The (100) surface of orthorhombic MgSiN2 (Pna21) (7.9 Å film) was studied in AM05 (remark: doubtful: it includes the strain energy of another functional's geometry), where its surface energy σ equals 2.0 J m⁻².
Within r2SCAN+D3(BJ), the (001) facet of cubic strontium disilicide (d_slab = 6.6 Å) is found to have a surface energy σ of 1.1 J m⁻².
The (100) facet of tetragonal Ba122 (I4/mmm, #139) (d_slab = 9.8 Å) was studied in GGA-PBEsol (remark: doubtful), where its surface energy σ equals 1.5 J m⁻².
The (010) surface of PdNiGe2 (Pmc21) (18.0 Å film) was studied in PET-OMat-S (machine-learned potential), where its surface energy σ equals 1.3 J m⁻².
The (110) facet of Fe₂PtNi (Pmmm, #47) (d_slab = 8.6 Å) was studied in PET-OMat-S (machine-learned potential), where its surface energy σ equals 1.9 J m⁻².
The (110) surface of NbN (I41md) (7.2 Å film) was studied in r2SCAN+rVV10 (remark: doubtful: it includes the strain energy of another functional's geometry), where its surface energy σ equals 3.3 J m⁻².
The (11-20) facet of TiNbC (P3m1, #156) (d_slab = 6.2 Å) was studied in SevenNet-l3i5 (machine-learned potential), where its surface energy σ equals 2.4 J m⁻².
The (110) facet of clinocervantite (antimony tetroxide) (d_slab = 10.1 Å) was studied in PET-OMAD-S (machine-learned potential), where its surface energy σ equals 1.2 J m⁻².
The (11-20) facet of MgLa₂TiO₆ (R-3, #148) (d_slab = 8.4 Å) was studied in GGA-PBEsol, where its surface energy σ equals 1.1 J m⁻².
Within CHGNet 0.3.0 (machine-learned potential), the (110) facet of zinc-blende indium phosphide (d_slab = 10.5 Å) is found to have a surface energy σ of 0.2 J m⁻². As measured, the (110) surface of InP (F-43m) has a surface energy of 0.86 J/m² (single crystal, (110) face, indentation bend fracture).
Within GGA-PBE, the (010) facet of BaScGeSi (Amm2, #38) (d_slab = 8.5 Å) is found to have a surface energy σ of 0.9 J m⁻².
Within WC, the (001) facet of B1 yttrium antimonide (d_slab = 18.6 Å) (remark: doubtful: it includes the strain energy of another functional's geometry) is found to have a surface energy σ of 0.6 J m⁻².